Compound & Case & Functional & Highest occupied level of the slab (before the step, relative to vacuum) [eV] & Lowest unoccupied level of the slab (before the step, relative to vacuum) [eV] & Change in the cell's outward dipole (at the transition state, from the surface before the step) [e Å] \\
\hline
α-cristobalite SiO$_{2}$(101) slab with 4.9 single Si–OH groups per square nanometer of surface & reaction O-La(iPrCp)2* + H2O + H2O → O-La(iPrCp)(OH)* + iPrCpH + H2O (co-reactant's ligand exchange; following O-H* + La(iPrCp)3 → O-La(iPrCp)2* + iPrCpH; the grafted La is bonded to two O and two OH of the surface), lateral cell size 1.63 nm² & r2SCAN+rVV10 & -5.41 & -1.54 & 0.14 \\